With rev-vdW-DF2, we obtain for Pb at the Sb position in A15 V3Sb (Pm-3n) (sublattice concentration 1/8) (remark: doubtful: it includes the strain energy of another functional's geometry) a substitution energy of 1.80 eV.
With vdW-DF3-opt1, we obtain for Hf at the Nb position in ZnMoNb2 (P4/mmm) (sublattice concentration 1/16) (remark: doubtful: it includes the strain energy of another functional's geometry) a substitution energy of -0.39 eV.